Computed values

* tetragonal WZn₇ (I4/mmm, No. 139): PET-OMat-S (machine-learned potential) (remark: without LO-TO splitting) top zone-centre optical mode 196 1/cm